First-principles data

1. sodium strontium lanthanum telluride NaSr₂LaTe₄ (space group Pm): r2SCAN meta-GGA volume per atom 37 A^3/atom
2. cesium copper arsenide Cs₂CuAs (space group Cmcm): r2SCAN meta-GGA density 4.80 g/cm3, energy relative to the most stable decomposition products -27 meV per atom, cohesive energy Ec 2.46 eV atom⁻¹
3. manganese chromate (space group I4₁md): r2SCAN+rVV10 density 5.12 g/cm3, energy relative to the most stable decomposition products 16 meV per atom, cohesive energy Ec 5.24 eV atom⁻¹, total DOS at the Fermi energy 0.14 per eV per atom
4. BaCu(SeO₃)₂ (space group C2/c): r2SCAN meta-GGA density 4.54 g/cm3, energy relative to the most stable decomposition products -13 meV per atom, cohesive energy Ec 4.24 eV atom⁻¹
5. magnesium manganese chloride MgMn₂Cl₆ (space group P4₂/mnm): r2SCAN+U largest local moment 4.50 μB, saturation magnetic polarisation Js 0.00 T, magnetic energy difference ΔE = E_other − EFM (lowest-energy other order) -15 meV per magnetic atom
6. RbP₂N₃S (space group P2₁): r2SCAN+rVV10 bulk elastic modulus 47 GPa
7. LaPt₂Be₃ intermetallic (space group P6/mmm): r2SCAN meta-GGA volume per atom 15 A^3/atom
8. CuGe₂N₃ (space group Cmc2₁): r2SCAN meta-GGA total magnetic moment per atom 0.0 μ_B/atom
9. iron beryllium phosphide Fe₅Be₂P (space group I4/mcm): r2SCAN meta-GGA density 6.51 g/cm3, energy relative to the most stable decomposition products 11 meV per atom, cohesive energy Ec 4.50 eV atom⁻¹, total DOS at the Fermi energy 0.36 per eV per atom
10. yttrium iron germanide YFeGe₂ (space group Cmcm): r2SCAN meta-GGA E_f -0.5 eV atom⁻¹
11. TaVOs2 (space group Fm-3m): DFT (PBE) total magnetic moment per atom 0.0 μ_B/atom
12. Na2CrSe2 (space group C2/m): r2SCAN meta-GGA E_f -1.0 eV atom⁻¹